Computed values

Calculations on Ti5Se2S2 (C2/m, No. 12) with LAK (remark: doubtful: it includes the strain energy of another functional's geometry) yield a ΔHf of -1.18 eV atom⁻¹.
Calculations on a (110) surface slab of ZnNi4 (thickness ≈ 12 Å, indexed as {210} in the underlying cubic cell) with HSE06 yield an electronic density of states near the Fermi level (within about 0.2 eV) of 0.276 states/eV per atom, a spin polarisation in the vicinity of the Fermi level of -3.45 % and a largest on-site spin moment of 0.976 Bohr magnetons.
With r2SCAN, we obtain for ScBiSe (P4/nmm) a ΔHf of -1.18 eV atom⁻¹.
With r2SCAN, we obtain for Al2AgSc2 (P4/mbm, No. 127) an electronic density of states near the Fermi level (within about 0.4 eV) of 0.659 states/eV per atom.
With AM05, we obtain for a Ga dopant on a Si site (site 1 of 4) in PbSi2C3 (P3m1, No. 156) (substitution level 1/12) (remark: doubtful: it includes the strain energy of another functional's geometry) a substitution energy E_sub of 1.16 eV.
With r2SCAN, we obtain for the neutral Li self-interstitial in BiAgLi2Cl6 (R3, No. 146) (vs. pure elements, 30 atoms/cell) a formation energy E_f of -1.09 eV.
With DSH, we obtain for a Sb dopant on a Te site (site 2 of 3) in ZnCd2Mg3Te6 (P-4m2, No. 115) (substitution level 1/24) (remark: doubtful) a calculated maximum gap around the Fermi energy of 1.461 eV, a M_tot per cell of 1 Bohr magnetons and a largest on-site spin moment of 0.323 Bohr magnetons.
With HSE06, we obtain for ZnSr4Ba (P4/mmm, No. 123) a calculated VBM–CBM gap of 0.00 eV.